Calculated properties

[rev-vdW-DF2] ordered GeS0.5Se0.5 in Pmc21, No. 26, 2D sheet, 2 ML: average nearest-neighbor distance ⟨dNN⟩ = 2.480 angstrom, z_max − z_min of the atomic positions = 7.998 angstrom, average spacing between neighboring layers = 5.371 angstrom
[DFT-PBEsol] wurtzite gallium antimonide in P63mc, No. 186, (11-20) facet, 6.5 Å thick: average nearest-neighbor distance ⟨dNN⟩ = 2.635 angstrom, film thickness (nucleus to nucleus) = 4.794 angstrom, closest atom–atom distance = 2.618 angstrom
[PBE+D3(BJ)] TiVTe4 in P2/m, No. 10, 2D sheet, layer number N = 1: average nearest-neighbor distance ⟨dNN⟩ = 2.720 angstrom, z_max − z_min of the atomic positions = 3.561 angstrom, a-axis lattice constant = 3.629 angstrom, cell parameter along the b axis = 6.209 angstrom
[PBE+D3(BJ)] TaWS4 in C2/m, No. 12, 2D sheet, layer number N = 1: average nearest-neighbor distance ⟨dNN⟩ = 2.428 angstrom, z_max − z_min of the atomic positions = 3.153 angstrom, a-axis lattice constant = 3.243 angstrom, cell parameter along the b axis = 5.630 angstrom